crystal & symmetry & case & method & result \\
\hline
Ag4Sn2SeS3Te2 & P1 & - & r2SCAN meta-GGA & hole mass (harmonic mean over directions) 0.210 m_e; highest zone-centre vibration of the computed cell 345.6 cm⁻¹; energy of mixing from Ag2SnSe2Te and Ag2SnS2Te in the Cmc21 structure -0.118 meV/atom \\
Al$_2$Ag$_2$SeS$_3$ & C2, #5 & - & mTASK & calculated band gap 3.61 eV \\
Cd6Ga2N & Fm-3m & - & r2SCAN meta-GGA & density of states within about 0.2 eV of the Fermi level 0.343 states/eV per atom \\
PbTa$_2$ & I4/mmm, #139 & -1.2% biaxial strain in the (110) plane & MACE-MPA-0 (machine-learned potential) & lowest optical phonon at the zone centre (negative if imaginary) 104.5 cm⁻¹ \\